B2 CuTi (No. 221)
functional: GGA-PBEsol
DOS within ~0.2 eV of E_F: 0.929 states/eV per atom
⟨v_F⟩: 2.802 10⁵ m/s
spin polarization around the Fermi energy: -4.05 %
largest atomic spin magnetic moment: 0.557 μ_B

Ru3W2 (No. 139)
functional: GGA-PBE
DOS within ~0.2 eV of E_F: 0.940 states/eV per atom

Zr5C2N3 (C2/m), +1.5% uniaxial strain along [100], other dimensions held
functional: r2SCAN+rVV10
DOS within ~0.2 eV of E_F: 0.271 states/eV per atom

neodymium oxyselenide (No. 164), -1% equibiaxial strain in (0001)
functional: GGA-PBEsol
remark: doubtful
DOS within ~0.2 eV of E_F: 4.868 states/eV per atom

Nb4P2O (P-6m2)
functional: optB88-vdW
DOS within ~0.2 eV of E_F: 0.487 states/eV per atom

ZnPd2Li (No. 225)
functional: PW91
DOS within ~0.2 eV of E_F: 0.174 states/eV per atom
⟨v_F⟩: 10.53 10⁵ m/s

SnGaAg4Mn2 (No. 166)
functional: WC
DOS within ~0.2 eV of E_F: 0.327 states/eV per atom
spin polarization around the Fermi energy: -20.01 %
largest atomic spin magnetic moment: 4.051 μ_B

NbHfLaKO6 (No. 216), at 2.5 gigapascals
functional: optB88-vdW
DOS within ~0.2 eV of E_F: 0.226 states/eV per atom

CoBr2, sheet, on the lattice of CoCl2
functional: LDA
DOS within ~0.2 eV of E_F: 0.818 states/eV per atom
spin polarization around the Fermi energy: 93.34 %
largest atomic spin magnetic moment: 0.810 μ_B

cubic perovskite SrTaO3 (Pm-3m)
functional: RPBE
remark: doubtful
DOS within ~0.2 eV of E_F: 0.227 states/eV per atom

WGeSi (No. 107), shear strain of +2.25% between the [100] and [001] directions
functional: revTPSS
DOS within ~0.2 eV of E_F: 0.151 states/eV per atom
⟨v_F⟩: 5.048 10⁵ m/s

Sn2Si3C5 (No. 160)
functional: GGA-PBEsol
DOS within ~0.2 eV of E_F: 0.111 states/eV per atom

damiaoite (In2Pt)
functional: GGA-PBEsol
DOS within ~0.2 eV of E_F: 0.379 states/eV per atom
⟨v_F⟩: 11.38 10⁵ m/s

IrSrPb2O6 (No. 225)
functional: revPBE
DOS within ~0.2 eV of E_F: 0.649 states/eV per atom

TiNbCo4 (F-43m), +1.2% biaxial strain in the (111) plane
functional: GGA-PBEsol
DOS within ~0.2 eV of E_F: 1.490 states/eV per atom
spin polarization around the Fermi energy: -5.76 %
largest atomic spin magnetic moment: 0.332 μ_B
mean in-plane normal stress in the tension-positive convention: 5.457 GPa

WTaO4 (No. 65)
functional: AM05
remark: doubtful
DOS within ~0.2 eV of E_F: 0.445 states/eV per atom